DFT results

r²SCAN predicts that the Sc2CuGa2(100) surface in P4/mbm, no. 127 (9.7 Å film) has a surface energy per unit area of 1.62 J/m².

LDA predicts that the neutral Ge self-interstitial in WGeAs in C2/m, no. 12 (36-atom cell, from the pure elements) (remark: doubtful: it includes the strain energy of another functional's geometry) has a defect formation enthalpy ΔHf of 3.48 eV.

r2SCAN+rVV10 gives an Au atom occupying a S lattice site (site 1 of 3) in HfS3 in P21/m, no. 11 (1 in 24) (remark: doubtful) a total magnetization of the cell of 0.333 Bohr magnetons and a maximum atom-resolved spin moment of 0.132 Bohr magnetons.

r²SCAN gives a S atom occupying an O lattice site (2-fold site) in UPbO4 in Pbcm, no. 57 (6.25% S) a calculated widest gap in the density of states around EF of 1.539 eV and a calculated ε(lowest unoccupied) − ε(highest occupied) of 1.539 eV.